We ran TASK on Zn3WN4 [I-42m, No. 121] (remark: doubtful) and found that its electron effective mass m* is 0.69 m0.
When K2MoF5 [P4/mmm, No. 123] is calculated with DFT (PBEsol) (remark: not the ground state; doubtful), the electron effective mass m* is 2.94 m0.
We ran r2SCAN meta-GGA on ordered Mg0.5Hg0.5Te0.5Se0.5 [Cm, No. 8] and found that its electron effective mass m* is 0.12 m0.
We ran vdW-DF3-opt1 on Cs3Nb2BiO9 [P-3m1, No. 164] (remark: doubtful: the gap is so narrow that the bands may be inverted) and found that its electron effective mass m* is 0.34 m0.
When B4P2AsSb [Amm2] is calculated with r2SCAN meta-GGA, the electron effective mass m* is 0.30 m0.
When CaZn2TeO6 [R3, No. 146] is calculated with r²SCAN+D3(BJ), the electron effective mass m* is 0.34 m0.
When ordered BeZn2Se2S0.5Te0.5 [P1, No. 1] is calculated with SCAN+rVV10, the electron effective mass m* is 0.20 m0.
We ran AK13 on GaB2P2Sb [P3m1] and found that its electron effective mass m* is 0.26 m0.
We ran DFT (PBEsol) on ordered ZnS0.75Te0.125Se0.125 [Pm, No. 6] and found that its electron effective mass m* is 0.15 m0.
When lithium hafnium chloride (Li2HfCl6) [R-3, No. 148] is calculated with rVV10 (remark: doubtful), the electron effective mass m* is 3.07 m0.
We ran TASK on AlPSe4 [I-4, No. 82] and found that its electron effective mass m* is 0.72 m0.
When Sr2PdSe [R-3m, No. 166] is calculated with LDA+SOC, the electron effective mass m* is 0.17 m0.